- amorphous InGaZnO4 (cooled at 270 K/ps), O atom (bonded to 1 Ga and 2 Zn; to 1 Ga and 3 Zn without the defect; 2.23 Å from the defect) at interstitial H (charge +1; as a hydroxyl; nearest metals Ga at 2.4 Å, Zn at 2.5 Å, Zn at 2.6 Å, In at 2.9 Å and Zn at 2.9 Å): LAK on r²SCAN geometries (remark: such values missed their lab check; a learned potential made the glass; includes a lasting rearrangement of the glass) oxygen-17 quadrupolar coupling C_Q 3.99 MHz